Computed values

r²SCAN predicts that a Ba7 Ir6 O19(001) slab in C2/m, #12 (terminated by Ba over O) has an outward relaxation of surface Ba atoms relative to the slab center of -0.25 angstrom.